compound  space group  system  functional  remark  minimum H ion energy to give the threshold recoil (for any lasting damage) [eV]  minimum He ion energy to give the threshold recoil (for any lasting damage) [eV]  minimum B ion energy to give the threshold recoil (for any lasting damage) [eV]  minimum F ion energy to give the threshold recoil (for any lasting damage) [eV]  minimum Ar ion energy to give the threshold recoil (for any lasting damage) [eV]  minimum As ion energy to give the threshold recoil (for any lasting damage) [eV]
cubic BN  F-43m  B primary knock-on atom (PKA), PKA bonded to 4 N, 184-atom supercell, 0 K, recoil along [-1 1 0.2], 43° from the direction to a bonded neighbor, impact parameter 0.3 Å relative to the B atom 2.5 Å ahead  r²SCAN molecular dynamics  not checked against measurements; from the kinematics of one head-on collision with a free atom  359  142  112  121  167  254
GaSb  F-43m  recoiling Sb atom, bonded to 4 Ga, 144-atom cell at 0 K, kicked along [0.32 -0.48 1], 26° from pointing at a bonded neighbour, on a line that passes 1.2 Å from the Ga atom 2.4 Å ahead  r²SCAN molecular dynamics  not checked against measurements; from the kinematics of one head-on collision with a free atom  350  92.5  38.1  24.4  15.3  12.1